Computed values

nickel silicide Ni8Si [I4/mmm, #139], (211) surface plane
functional: PBEsol
E_surf: 2.6 J/m2

Nb-Rh compound NbRh [P2/m, #10]
functional: r2SCAN
theoretical band gap: 0.0 eV
expt.: NbRh (phase not stated): band gap = 0 eV (a metal, no gap)